oxygen vacancy with added fluorine near the interface between HfO2 and (001) silicon, 2.7 Å into the amorphous HfO2 from interface 1, the upper (001) face of Si against HfO2 | r2SCAN meta-GGA (remark: one site in one model; a nearby site is lower; a lower state of another sort isn't counted; a lower structure may be missing; not checked against measurements) | ΔE_rxn for passivation (ref. molecular F2, EF at Si midgap, neg. = exothermic): -5.27 eV | E(products) − E(reactants) for passivation by HF yielding 1/2 H2, with εF at silicon midgap: -2.45 eV
non-crystalline In–Ga–Zn oxide with [In]:[Ga]:[Zn] = 1:2:1, O atom (bonded to 2 Ga and 2 Zn at 1.88 to 2.14 Å), defect-free, quenched sample 5 | r2SCAN meta-GGA (remark: such values missed their lab check; a learned potential made the glass; the sign means little, as η is near 1) | C_Q(¹⁷O): 1.78 MHz | electric-field-gradient (EFG) asymmetry η: 0.96
surface reaction CH3CH2OH(ads) + F(ads) → CH3CH2O(ads) + HF(ads) on Ru(0001) bearing 11.8 preadsorbed F per nm², 1.02 nm² cell | optB88-vdW//rev-vdW-DF2 (remark: the same calculation in rev-vdW-DF2 missed its lab check on clean surfaces' barriers) | E_act vs. separately adsorbed reactants: 1.23 eV
rearranged bare (0001)-oriented beta-Si3N4 surface after adsorbing 4.0 × 10¹⁴ Cl atoms/cm², reaction Cl(g) → Cl(surface), 1.50 nm² cell | RPBE//r²SCAN+rVV10 (remark: not checked against measurements; a rebuilt layer, which a real surface needn't reach; its edge-sharing tetrahedra may be unusually reactive) | ΔEr averaged over coverage from 0 to this value: -3.22 eV
CH3 adsorbed on Mo(110) precovered with 7.1 CO per nm², 1.12 nm² cell | optB88-vdW//rev-vdW-DF2 (remark: the same calculation in rev-vdW-DF2 missed its lab check on clean surfaces) | adsorption energy E_ads (negative = bound): -2.43 eV | coverage-induced change in adsorption energy from the clean surface (positive if weaker): 0.15 eV
zirconium disilicide (Cmcm, orthorhombic), lanthanum-on-silicon substitution, the lowest of the inequivalent sites | r2SCAN meta-GGA | La Bader charge: 0.96 e | magnetic moment on the La atom: 0 Bohr magnetons | relaxation volume: 22.5 Å³ | shortest lanthanum-silicon distance: 2.77 Å | shortest lanthanum-zirconium distance: 2.87 Å
solid C4H14B2Cl6N2Si2 (SMILES C[Si](C)(Cl)[NH+]1[B-](Cl)(Cl)[NH+]([Si](C)(C)Cl)[B-]1(Cl)Cl), molecular crystal, space group Pbca, 4 formula units per primitive cell | rev-vdW-DF2 | dens.: 1.576 g/cm3 | smallest unit cell dimension: 8.783 Å | second-shortest cell length: 13.290 Å | longest lattice parameter: 13.747 Å | lowest zone-center optical phonon frequency: 13 cm⁻¹
•Si≡(Ge,O,Si) dangling bond near the interface of the HfO2/SiO2/Si0.5Ge0.5(001) stack with the Si0.5Ge0.5 strained to Si, 0.7 Å into the Si0.5Ge0.5 from interface 1, the upper (001) face of Si0.5Ge0.5 against SiO2, total charge 0, reaction: Si• + NH3 → Si-NH2 + H | HISS (remark: one path at one site in one model; the released atom ends up bonded, not free; more than one step, with one saddle converged; not checked against measurements) | reverse reaction barrier: 1.62 eV
am-Ta2O5 with a surface OH concentration of 4.7 per nm², C atom (in C8H20N2OTa; bonded to 2 H, N and C; C-N 1.47 Å, C-C 1.52 Å) of the adsorbed product of the step O-Ta(NtBu)(NEt2)2* + H2O → O-Ta(NtBu)(NEt2)(OH)* + HNEt2 (earlier: Ta(NtBu)(NEt2)3 binds at O-H and loses NEt2 as HNEt2), coverage 0.79 per nm² | r²SCAN ΔSCF on r²SCAN+rVV10 geometries (remark: its lab check passed, but had no case like this; one small patch, and a learned potential made the glass; the surface is metastable, as it has a lower form; the product may have lower forms) | C 1s core-level binding energy (CLBE, from the surface's pre-adsorption vacuum level, aligned to one measured peak): 290.78 eV
aluminium nitride, calcium–sulfur defect pair (Ca_Al–S_N), charge 0 | r2SCAN meta-GGA | mean Bader charge on 3 N atoms at 2.6 Å from the defect centre: -2.30 e | mean Bader charge on 3 Al atoms at 2.8 Å from the defect centre: 2.38 e | Bader charge of one N atom 3.8 Å from the defect center: -2.38 e | mean Bader charge on 3 Al atoms at 3.8 Å from the defect centre: 2.39 e | mean Bader charge on 3 N atoms at 4.1 Å from the defect centre: -2.39 e | Bader charge of one Al atom 4.2 Å from the defect center: 2.40 e
1.4×10²¹ cm⁻³ Cd-doped GaAlAs2 (P-4m2 host, Ga-site dopant fraction 12.5%), ordered alloy, periodic array of neutral dopants, at the undoped r2SCAN lattice, no spin-orbit coupling | LAK on r²SCAN geometries (remark: not checked against measurements) | Γ-valley energy relative to the conduction band minimum in the undoped host: 0.142 eV | doping-induced shift of the Γ valley relative to the conduction band edge: 0.031 eV | conduction valley energy at k = 0.94·M (from Γ) relative to the CBM in the undoped host: 0.247 eV | change on doping in the energy of the conduction valley at 0.94 of the way from Γ to M relative to the band edge: -0.063 eV
GeSi3 (P-4m2, tetragonal), lanthanum-on-germanium substitution, an ordered alloy | r²SCAN with HSE06 band edges (remark: a charge may not be stable; unreliable, as a larger cell changes the relaxation energy greatly; this method missed its lab check on levels) | lattice reorganization energy λ (h⁺ capture, initial q = -1): 0.20 eV
α-cristobalite SiO2(101) with a single-silanol density of 4.9 nm⁻², band of the rock of CH3 bonded to Si (mixed with the symmetric Si-C stretch of CH3 bonded to Si; Si-O stretch of O bonded to C and Si; the 2nd highest in wavenumber of 3 such; 2 modes per cell) at the reacting site after the step O-H* + SiMe3(OMe) → O-SiMe2(OMe)* + CH4, 1.6 nm² cell | r²SCAN+rVV10 (remark: not checked against measurements; the product may have lower forms) | infrared intensity per cell for polarization perpendicular to the surface: 9.2 km/mol
non-crystalline In–Ga–Zn oxide with [In]:[Ga]:[Zn] = 1:3:2, O atom (of those within 4 Å) whose 1s level changes most at an O vacancy (charge 0) | r²SCAN with a full core hole (remark: such values missed their lab check; a learned potential made the glass; some sites include a lasting rearrangement of the glass) | mean O K-edge absorption onset over 32 sites (cross-section threshold 0.25 Mb, 1 eV broadening, calibrated to the measured ZnO peak): 532.27 eV | onset energy E_onset of the O K absorption edge at 0.25 Mb (smallest of 32 site values, 1 eV broadening, calibrated against the measured ZnO peak): 531.50 eV | highest site-resolved O K-edge NEXAFS onset (32 sites, threshold of 0.25 Mb, spectra broadened by 1 eV and calibrated to the experimental peak of ZnO): 532.98 eV | 1σ spread in the O K-edge onset energy across 32 sites: 0.37 eV | photon energy at which the O K-edge cross-section first reaches 0.25 Mb, averaged over the 10 sites bonded to 2 Ga and 1 Zn (1 eV broadening, calibrated to the measured ZnO peak): 532.37 eV | photon energy at which the O K-edge cross-section first reaches 0.25 Mb, averaged over the 5 sites bonded to 1 Ga and 3 Zn (1 eV broadening, calibrated to the measured ZnO peak): 532.12 eV
amorphous form of AlF3, ligand transfer F* + SiHCl(CH3)2 → Cl* + SiHF(CH3)2, which hands Cl to a top Al atom (originally bonded to 5 F), 1.39 nm² cell | HSE06-D3(BJ)//r²SCAN+rVV10 (remark: not checked against measurements; one site of one small amorphous model) | ΔE of the deepest bound state found vs. the separated reactants: -1.53 eV | ΔEr from the lowest-energy bound state found to the separated products: 1.46 eV
aqueous Ti-O scission with HF as the etching species (Ti(OH)3-OTi(OH)3 cluster for TiO2), 2 further explicit waters, etchant at 1 mol/L, a path on which the metal first binds the new group | ωB97M-V/C-PCM//B3LYP-D4 (remark: this method missed its lab check; the metal has fewer neighbors than in many solids, so may react far more easily than its film; the metal may hold too few waters; ωB97M-V's barriers on metals are below measured ones; forms with a further bridge, which can be much lower, were left out) | ΔG‡ at 25 °C (maximum rise in G from the reactants or any prior minimum): 61.8 kJ mol⁻¹ | log10 of the per-bond transition state theory rate in s⁻¹ at 25 °C in 1 M etchant: 2.0